TiSe₂ in No. 186, external pressure of 4 GPa | PET-OMat-S (machine-learned potential) (remark: doubtful: it includes the strain energy of another functional's geometry) | enthalpy relative to the R-3m structure -47.57 meV/atom